With r²SCAN+rVV10, we obtain for polar orthorhombic (Pca21) ZrO2 with Si on 6.25% of the cation sites (Zr30Si2O64 SQS (one configuration), (001) film, in-plane strain -1% biaxial, single domain, long axis labelled 1, polarization axis labelled 3 with its sense taken from the fluorite parent) (remark: not checked against measurements) an elastic constant C44 of 77 GPa, an elastic constant C55 of 39 GPa and an elastic constant C66 of 97 GPa.